## Ti5Ru6Al (Immm)
r2SCAN meta-GGA results
interband ε_2 averaged over 800–2500 nm: 15

## ZrBi (Cmcm)
r2SCAN meta-GGA results
interband ε_2 averaged over 800–2500 nm: 27

## CaY2Ag2 (P4/mbm)
r2SCAN meta-GGA results
interband ε_2 averaged over 800–2500 nm: 38

## dimolybdenum nitride (R-3m)
r2SCAN meta-GGA results
interband ε_2 averaged over 800–2500 nm: 26

## Pd4Cu3Au2 (C2/m)
r2SCAN meta-GGA results
interband ε_2 averaged over 800–2500 nm: 38

## LaPtGe (Imm2)
r2SCAN meta-GGA results
interband ε_2 averaged over 800–2500 nm: 24

## Sr2Ag4GeSb3 (P-4m2)
r²SCAN+rVV10 results
interband ε_2 averaged over 800–2500 nm: 27

## Pd15P2 (R-3)
r2SCAN meta-GGA results
interband ε_2 averaged over 800–2500 nm: 47